tetragonal PdNaKH₄ (No. 119)
functional: r2SCAN
magnitude of e²qQ/h at the Na site: 0.648 MHz
highest Na NQR frequency: 0.324 MHz
main component Vzz of the EFG tensor at H: 0.96 ×10²¹ V/m²
hydrogen electric field gradient (EFG) asymmetry parameter: 0.10
magnitude of e²qQ/h at the H site: 0.066 MHz
highest H NQR frequency: 0.051 MHz

monoclinic Hf₂SbTe₂ (No. 11)
functional: r2SCAN+rVV10
ħω_p: 2.78 eV
rms Fermi velocity ⟨v_F²⟩^(1/2): 4.11 ×10⁵ m/s
interconnect figure of merit ρλ: 27.7 ×10⁻¹⁶ Ω m²
lowest Drude plasma frequency: 1.69 eV
plasma frequency along the direction where it is highest: 3.84 eV
ρ0λ along the best axis: 15.1 ×10⁻¹⁶ Ω m²

monoclinic InTl₃Rb₂Cl₆ (No. 12)
functional: r2SCAN+rVV10
DOS-weighted average of E − E_VBM over occupied In 5s states: -2.22 eV
In 5p orbital occupancy per atom: 0.8
Cl 3p orbital occupancy per atom: 5.6
DOS-weighted average of E − E_VBM over occupied Cl 3p states: -2.47 eV

orthorhombic ZnPt₆Mg₅ (No. 65)
functional: r2SCAN
DOS at EF with SOC: 0.21 per eV per atom
spin-orbit-corrected cohesive energy E_coh: 4.24 eV per atom

orthorhombic GaTi₄N₂ (No. 63)
functional: r2SCAN
density of states at the Fermi level: 0.43 per eV per atom

monoclinic ThEuGe₂O₇ (No. 5)
functional: r2SCAN
average volume per atom: 16 Å³ per atom

trigonal PtRh₂ (No. 164)
functional: r2SCAN
orbital-resolved DOS at EF for Rh 4d (eV⁻¹ per Rh atom): 1.61
orbital-resolved DOS at EF for Pt 5d (eV⁻¹ per Pt atom): 1.13

Cs3Rb2AtO6 (C2/m)
functional: r2SCAN with spin–orbit coupling
SOC-induced valence-band spin splitting: 0.00 meV
coefficient α of the SOC-induced valence-band spin splitting: 0.00 eV Å
spin-orbit-induced spin splitting in the conduction band: 0.00 meV
conduction-band spin-splitting coefficient α: 0.00 eV Å

orthorhombic Pu₂CuRbS₄ (No. 63)
functional: r2SCAN
⟨V_Bader⟩(Rb): 26.2 Å3
⟨V_Bader⟩(Cu): 13.7 Å3
⟨V_Bader⟩(Pu): 20.7 Å3
⟨V_Bader⟩(S): 28.9 Å3

monoclinic Mg₂Li₃SbO₆ (No. 12)
functional: r2SCAN
hull distance: 9 meV/atom
E_coh: 4.67 eV per atom
mass density: 4.20 g/cm3
E_form (SOC): -2.355 eV per atom

C14H13N3O3S (P21)
functional: r2SCAN+rVV10
energy separation between the two highest valence bands: 0.03 eV

tetragonal Au₄Sr₂Ba (No. 122)
functional: r2SCAN
nearest-neighbour bond length d(Sr–Au): 3.14 angstrom
nearest-neighbour bond length d(Ba–Au): 3.38 angstrom